* cubic osmium monosilicide [Pm-3m], freestanding [111]-oriented nanowire, 0.44 nm in diameter,, periodic Os3Si3 cell of 6 atoms, current parallel to the wire, at 300 K: r2SCAN meta-GGA (remark: not checked against measurements; magnetic here, unlike the bulk, perhaps spuriously) ballistic conductance (Fermi level shifted by -0.2 eV) 3.00 G₀, ballistic conductance (Fermi level shifted by -0.1 eV) 3.00 G₀, ballistic conductance (Fermi level shifted by +0.1 eV) 3.00 G₀, ballistic conductance (Fermi level shifted by +0.2 eV) 3.26 G₀